First-principles data

Formula; Symmetry; Functional; Lowest zone-center optical phonon frequency (negative if imaginary) [cm⁻¹]; Average electronic part of the relative permittivity; Direction-averaged n(0); Double refraction (ne − no)
K₃WO₃F₃; R3, #146; GGA-PBEsol; 79.52; 2.460; 1.569; -0.069